Crystal & Case & Theory & Remark & Result \\
\hline
α-cristobalite SiO₂(101) slab terminated with NH₂ at 4.9 groups/nm² & tetrakis(ethylmethylamido)hafnium adsorbed, 10 Pa gas pressure, 1.63 nm² cell & transition-state theory on r2SCAN+rVV10 & not checked against measurements; the slab has a lower form; the surface is metastable, as it has a lower form & lg θeq for molecular adsorption at 250 °C, with no reactions considered -9.4 \\
amorphous HfO2 with 6.7 F per nm² & (cyclopentadienyl)tris(dimethylamido)hafnium adsorbed, 1.19 nm² cell & transition-state theory on optB88-vdW//r2SCAN+rVV10 & not checked against measurements; one patch of a glass that a learned potential made; the slab has a lower form & Arrhenius activation energy of molecular desorption at 250 °C 2.02 eV; log10 of the rate coefficient for molecular desorption in s⁻¹ at 150 °C -1.0; log10 of the rate coefficient for molecular desorption in s⁻¹ at 250 °C 3.6; log10 of the rate coefficient for molecular desorption in s⁻¹ at 350 °C 6.7; log10 of the rate coefficient for molecular desorption in s⁻¹ at 450 °C 9.0 \\
amorphous WO₃ with an OH density of 4.1 nm⁻², as a model of native W oxide & reaction [C4H9O3P]H* + Hf(NMe2)4 → [C4H9O3P]Hf(NMe2)3* + HNMe2 (Hf(NMe2)4 = tetrakis(dimethylamido)hafnium) at a full inhibitor layer of butylphosphonic acid (bound by BuPO3H2 + OH* → PC4H10O3* + H2O; 1.4 per nm²), less one molecule per cell,, 1.46 nm² periodic slab model & optB88-vdW//r2SCAN+rVV10 & not checked against measurements; its electronic state is in doubt; may be too low, as electrons probably enter the slab's coarsely sampled conduction band; one patch of a glass that a learned potential made & ΔE, separated reactants → adsorbed products -3.09 eV \\
amorphous MoO3 with 4.1 OH per nm² (a model of molybdenum's native oxide) & reaction Ru(tmm)(CO)3 → Ru(tmm)(CO)2* + CO (Ru(tmm)(CO)3 = tricarbonyl(trimethylenemethane)ruthenium) at a full inhibitor layer of bis(dimethylamino)dimethylsilane (bound by SiMe2(NMe2)2 + H* → SiC4H12N* + C2H7N; 2.0 per nm²), 1.46 nm² cell, gas at 10 Pa & transition-state theory on r2SCAN+rVV10 & not checked against measurements; a structure isn't fully relaxed; from a constrained structure, not a true saddle; one patch of a glass that a learned potential made; with estimated vibrations & log₁₀ of the Arrhenius prefactor for the surface reaction starting from the adsorbed state, in s⁻¹, at 250 °C 14.0; log10[k(250 °C)/s⁻¹] for the adsorbed precursor state reacting -4.4 \\
bare copper(111) & reaction Ta(NtBu)(NMe2)3 → C10H26N4Ta* + H* (by C-H scission; Ta(NtBu)(NMe2)3 = (tert-butylimido)tris(dimethylamido)tantalum) at a full inhibitor layer of butanethiol (bound by BuSH → C4H9S* + ½ H2; 6.1 per nm²), less one molecule per cell,, 1.48 nm² periodic slab model & r2SCAN+rVV10 & a surface atom is drawn up, over an unknown barrier; an unconfirmed saddle; its electronic state is in doubt & dTS(C–H), reacting atoms 2.52 Å; dTS(H–Cu), reacting atoms 3.72 Å; dTS(C–Cu), reacting atoms 4.05 Å \\
bare ruthenium(0001) & bis(ethylcyclopentadienyl)ruthenium adsorbed on a full inhibitor layer of 1-hexene (bound by BuCHCH2 → C6H11* + ½ H2; 4.4 per nm²), less one molecule per cell,, 1.57 nm² periodic slab model & transition-state theory on r2SCAN+rVV10 & not checked against measurements; with estimated vibrations & Arrhenius activation energy of molecular desorption at 250 °C 0.88 eV; base-10 logarithm of the Arrhenius A factor for non-dissociative desorption in s⁻¹ at 250 °C 18.2; log10 of the rate coefficient for molecular desorption in s⁻¹ at 150 °C 7.7; log10 of the rate coefficient for molecular desorption in s⁻¹ at 250 °C 9.7; log10 of the rate coefficient for molecular desorption in s⁻¹ at 350 °C 11.1 \\
bare molybdenum(110) & reaction C4H9S* + H2 → BuSH + H* at a full inhibitor layer of butanethiol (bound by BuSH → C4H9S* + ½ H2; 5.9 per nm²), 10 Pa gas pressure, 1.54 nm² cell & transition-state theory on r2SCAN+rVV10 & this method missed its lab check on layers' densities and losses; a higher saddle may lie on the way; an upper limit & log10 of the reactive uptake coefficient at 250 °C -14.7 \\
bare W(110) & bis(cyclopentadienyl)dimethylhafnium adsorbed on a full inhibitor layer of aniline (bound by aniline → C6H6N* + ½ H2; 2.7 per nm²), 1.48 nm² cell & transition-state theory on rev-vdW-DF2//r2SCAN+rVV10 & not checked against measurements; its electronic state is in doubt; with estimated vibrations & Arrhenius activation energy of molecular desorption at 250 °C 0.61 eV; log10 of the rate coefficient for molecular desorption in s⁻¹ at 150 °C 10.5; log10 of the rate coefficient for molecular desorption in s⁻¹ at 250 °C 11.9; log10 of the rate coefficient for molecular desorption in s⁻¹ at 350 °C 12.8 \\
clean TiSi₂(001) with the C54 structure & reaction C2H5O* → C2H5* + O* at a full inhibitor layer of ethanol (bound by EtOH → C2H5O* + H*; 5.1 per nm²), 1.57 nm² periodic slab model & r2SCAN+rVV10 & this method missed its lab check on layers' densities and losses; a lower path may exist; other bonds change too; the slab has a lower form & activation energy 1.71 eV \\
bare TaN(100) (cubic, distorted) & reaction Ru(C6H6)(chd) → C12H13Ru* + H* (by C-H scission, on the surface's metal atoms; Ru(C6H6)(chd) = (benzene)(1,3-cyclohexadiene)ruthenium), 10 Pa gas pressure, 1.54 nm² cell & transition-state theory on rev-vdW-DF2//r2SCAN+rVV10 & this method missed its lab check on sticking probabilities; a higher saddle may lie on the way; a lower path may exist; a structure isn't fully relaxed; crowded by its periodic images; its electronic state is in doubt; the adsorbed molecule has a nearly broken bond; the ideal slab's distortion is peculiar to this cell & activation energy of the reaction from the adsorbed state, from the local Arrhenius slope at 250 °C 1.55 eV; log10[k(250 °C)/s⁻¹] for the adsorbed precursor state reacting 0.1 \\
clean TiN(100) surface & reaction [C3H7O]* + MoO2Cl2 → Cl* + [C3H7O]MoO2Cl at a full inhibitor layer of isopropanol (bound by iPrOH → C3H7O* + ½ H2; 5.0 per nm²), less one molecule per cell,, 10 Pa gas pressure, 1.78 nm² cell & transition-state theory on rev-vdW-DF2//r2SCAN+rVV10 & not checked against measurements; in the adsorbed product the ligand only bridges to the surface; with estimated vibrations & log10(r_net / s⁻¹) per site at 250 °C, competing reactions neglected 4.0; log10(r_net / s⁻¹) per site at 400 °C, competing reactions neglected 2.9; log10(r_net / s⁻¹) per site at 550 °C, competing reactions neglected 2.0 \\
a-InGaZnO₄ with an OH site density of 6.9 sites/nm² & reaction Hf(MeCp)2Me(OMe) → Hf(MeCp)2(OMe)* + Me* (with one of the surface's OH pulled off it and onto the Hf in the product's settled form, so that the unit has no bond to the surface; Hf(MeCp)2Me(OMe) = methoxo(methyl)bis(methylcyclopentadienyl)hafnium), 10 Pa gas pressure, 1.16 nm² cell & transition-state theory on optB88-vdW//r2SCAN+rVV10 & r2SCAN+rVV10 missed its lab check on sticking probabilities; one patch of a glass that a learned potential made; the slab has a lower form; with estimated vibrations & log10[k(250 °C)/s⁻¹] for the adsorbed precursor state reacting 6.9 \\
AlN(0001), with NH2 on three in four of the top Al atoms and NH3 on the rest, carrying the product of N-H* + Mo(NMe2)4 → N-Mo(NMe2)3* + HNMe2 & H2 adsorbed, 1.00 nm² cell, gas at 10 Pa & transition-state theory on r2SCAN+rVV10 & not checked against measurements; the polar slab has an unscreened field; the precursor's own reaction is doubtful; the reference surface relaxed to a lower form & lg θeq for molecular adsorption at 250 °C, with no reactions considered -7.2 \\
OH-covered wurtzite CoO(0001) (5.7 bridging OH/nm²) as a model for the native oxide on Co & reaction C3H9OSi* + H2O → C3H10OSi + OH* at a full inhibitor layer of (dimethylamino)trimethylsilane (bound by SiMe3(NMe2) + H* → SiC3H9* + C2H7N; 2.8 per nm²), 10 Pa gas pressure, 1.40 nm² cell & transition-state theory on HSE06-D3(BJ)//r2SCAN+rVV10 & r2SCAN+rVV10 missed its lab check on layers' densities and losses & Ea for desorption of the gaseous product (Arrhenius, 250 °C) 1.02 eV; log10 of the desorption rate constant of the gaseous product in s⁻¹ at 250 °C 9.0 \\
amorphous Al2O3 with 7.2 OH per nm² & reaction O-[C4H11Si]* + MoO2Cl2 → O-MoOCl2(O[C4H11Si])* at a full inhibitor layer of butylsilane (bound by SiH3(nBu) + H* → SiC4H11* + H2; 2.7 per nm²), 1.11 nm² cell & r2SCAN+rVV10 & not checked against measurements; from a constrained structure, not a true saddle; one patch of a glass that a learned potential made; the slab has a lower form & transition-state energy relative to the separated reactants 0.04 eV; barrier height measured from the adsorbed state 0.79 eV \\
bare iridium(111) & full inhibitor layer of butanethiol (bound by BuSH → C4H9S* + ½ H2), supercell area 1.59 nm², surface density 5.7 molecules per nm² & r2SCAN+rVV10 & - & mean sulfur-iridium bond length to the surface 2.39 Å; mean net Bader charge of the largest adsorbed fragment per molecule -0.16 e; Δμz of the cell relative to the uninhibited surface, with z along the outward normal and positive meaning positive end outward 2.10 e Å \\
GaN(0001), with OH on three in four of the top Ga atoms and H2O on the rest & MoCl5 adsorbed, 1.05 nm² cell & r2SCAN+rVV10 & not checked against measurements; a lower, reacted state exists; includes a surface proton's move; the polar slab has an unscreened field; the slab has a lower form & molecular adsorption energy, E(surface + molecule) − E(surface) − E(molecule) -1.94 eV \\
bare NiSi(010), in the setting Pnma, whose b is the shortest axis & reaction MoCl5 → MoCl4* + Cl* at a full inhibitor layer of butanethiol (bound by BuSH → C4H9S* + H*; 4.4 per nm²), 1.13 nm² cell & r2SCAN+rVV10 & not checked against measurements; the adsorbed precursor is ionized, so this holds only at about one per cell; the slab has a lower form & barrier height measured from the adsorbed state 1.54 eV \\
4H-SiC(0001), with one OH on each top Si atom & reaction Ru(PhEt)(Et-chd) → Ru(PhEt)* + Et-chd (with further changes of bonds; Ru(PhEt)(Et-chd) = (1-ethyl-1,4-cyclohexadiene)(ethylbenzene)ruthenium), 0.98 nm² cell & rev-vdW-DF2//r2SCAN+rVV10 & r2SCAN+rVV10 missed its lab check on barriers; a lower path may exist; from a constrained structure, not a true saddle; on the hexagonally stacked one of this polytype's two terraces & transition-state energy relative to the separated reactants 2.05 eV \\
clean RuO₂(110) surface & reaction Hf(NMe2)4 → C8H23HfN4* + H* (by C-H scission; Hf(NMe2)4 = tetrakis(dimethylamido)hafnium), 10 Pa gas pressure, 1.18 nm² cell & transition-state theory on r2SCAN+rVV10 & this method missed its lab check on sticking probabilities; r2SCAN+rVV10's magnetism here may be an artefact; the product can fall back, so it assumes a further step that takes 1 s; with estimated vibrations & log10(r_net / s⁻¹) per site at 150 °C, competing reactions neglected 0.8; log10(r_net / s⁻¹) per site at 250 °C, competing reactions neglected 0.6; log10(r_net / s⁻¹) per site at 350 °C, competing reactions neglected 0.5; log10(r_net / s⁻¹) per site at 450 °C, competing reactions neglected 0.4 \\
Si₀.₅Ge₀.₅(100):OH,H with OH on Si and H on Ge in each dimer, alternating sides along the row & reaction Ge-H* + MoCl5 → Ge-MoCl4* + HCl at a full inhibitor layer of (dimethylamino)trimethylsilane (bound by SiMe3(NMe2) + H* → SiC3H9* + C2H7N; 3.3 per nm²), less one molecule per cell,, 10 Pa gas pressure, 1.22 nm² cell & transition-state theory on HSE06-D3(BJ)//r2SCAN+rVV10 & not checked against measurements; an electron may have moved between the precursor and the surface; from a constrained structure, not a true saddle; its electronic state is in doubt; one random arrangement of the alloy; with estimated vibrations & log10[k(400 °C)/s⁻¹] for the adsorbed precursor state reacting 0.9 \\
bare cobalt(0001) & dicarbonyl(cyclopentadienyl)cobalt adsorbed on a full inhibitor layer of acetylacetone (enol) (bound by Hacac → C5H7O2* + ½ H2; 2.7 per nm²), 1.47 nm² periodic slab model & optB88-vdW//r2SCAN+rVV10 & not checked against measurements & molecular adsorption energy, E(surface + molecule) − E(surface) − E(molecule) -0.66 eV \\